[MACE-MPA-0 (machine-learned potential)] triclinic In₃Al₃P₂Sb₃As in No. 1: θD from elastic constants = 256.9 K
[GGA-PBEsol] monoclinic Sr₂YScAg₄Zn₄ in No. 12: θD from elastic constants = 199.1 K
[GGA-PBEsol] tetragonal In₂BP₂As in No. 119: θD from elastic constants = 309.5 K
[HSE] SrMnWO6 in P312: θD from elastic constants = 413.9 K